[DFT (r2SCAN)] WRuCoNi (space group Pmmm), +2% biaxial strain in the (001) plane: maximum first-shell bond length around nickel = 2.639 Å, strain component in the direction normal to (001) = -1.958 %